Q: What does r2SCAN+rVV10 give for Sb(0001)/polar orthorhombic hafnia-type ZrO2(110) (remark: this method failed a lab check: a work of adhesion's change between two substrates)?
A: The interface separation energy is 0.53 J m⁻², the min(W_sep, 2γ_metal) is 0.44 J m⁻² and the contact angle is 0 degrees.

Task: estimate the r2SCAN+rVV10 result for Pmmn Ag3Sn(100) on P-62m TaN(10-10).
Answer: work of separation per unit area 2.30 J m⁻², minimum atom–atom distance between film and substrate 2.87 Å and interfacial contact potential -0.01 eV

Task: estimate the r2SCAN+rVV10 result for SiO2(001) [P4_12_12] with a W2C(111) overlayer (remark: this method failed a lab check: work of separation).
Answer: work of separation per unit area 1.80 J m⁻²

Q: What does r2SCAN+rVV10 give for Nb(110)/LiTaO3(11−20) (remark: this method failed a lab check: a work of adhesion's change between two substrates)?
A: The interface separation energy is 2.07 J m⁻², the min(W_sep, 2γ_metal) is 2.07 J m⁻² and the contact angle is 100 degrees.

Q: What does r2SCAN+rVV10 give for P-62m TaN(10-10) on Fdd2 Ba3P4(010) (remark: this method failed a lab check: work of separation)?
A: The work of separation per unit area is 1.92 J m⁻².

Q: What does r2SCAN+rVV10 give for TlAgTe(100) with a SiC2N4(111) overlayer?
A: The work of separation per unit area is 0.33 J m⁻².

Q: What does r2SCAN+rVV10 give for V2MoO8(010) with a Zr5Al3C(0001) overlayer (remark: this method failed a lab check: work of separation)?
A: The work of separation per unit area is 3.45 J m⁻².

Task: estimate the r2SCAN+rVV10 result for Au(001)/HfC(110).
Answer: interface separation energy 3.04 J m⁻², min(W_sep, 2γ_metal) 2.79 J m⁻², contact angle 0 degrees and interfacial separation 1.28 Å